Sr2Mg3O5 (space group No. 71) (+0.8% uniaxial deformation along [001]) was studied in rigid-ion Morse (force field), where its total energy per atom referenced to zero strain equals 0.407 meV per atom and its uniaxial stress (+ tensile, − compressive) equals 1.239 GPa.
Within DFT-LDA, β-lead(II) oxide ((100)-plane biaxial strain: -0.5%) is found to have a total energy per atom referenced to zero strain of 0.325 meV per atom and a direction-averaged in-plane stress σip (positive for tension) of -0.594 GPa.